Simulation summary

Crystal; Space group; Method; Remark; Conduction-band effective mass [mₑ]
Hf1 O5 W1; Pmn21, no. 31; LDA; -; 0.60
W3MoSe8; Pmm2; PBE+D3(BJ); doubtful; 0.69